Computed values

Cu₂SnS₃ (space group Cm), atomic ordering with Imm2 symmetry; revTPSS (remark: doubtful: it includes the strain energy of another functional's geometry); relative energy E_rel (reference: Cc ordering) -0.491 meV/atom
Nb2AsP (space group Cm); r2SCAN+rVV10 (remark: doubtful: it includes the strain energy of another functional's geometry); relative energy E_rel (reference: Cc ordering) 4.774 meV/atom
YGaAlN₃ (space group Cm); revPBE (remark: doubtful: it includes the strain energy of another functional's geometry); relative energy E_rel (reference: Cc ordering) 4.704 meV/atom
MgZn3O4 (space group Cm); DFT (PBEsol); relative energy E_rel (reference: Cc ordering) -0.548 meV/atom
Ga2AlSb3 (space group Cm), Imm2 order; AM05 (remark: doubtful: it includes the strain energy of another functional's geometry); relative energy E_rel (reference: Cc ordering) 0.029 meV/atom
Cu₂GeSe₃ (space group Cm); DFT-LDA (remark: doubtful: it includes the strain energy of another functional's geometry); relative energy E_rel (reference: Cc ordering) 51.82 meV/atom